compound, method, remark, energy relative to the Pna21 phase [meV atom⁻¹]
chalcopyrite MgSiSb₂, WC, doubtful: it includes the strain energy of another functional's geometry, -5.50